First-principles data

SCAN gives LiCuIn2Te3Se (Cm) (remark: doubtful: it includes the strain energy of another functional's geometry) an E_mix (ref. LiCuIn2Te4 and LiCuIn2Se4, both I-42m) of 6.978 meV atom⁻¹.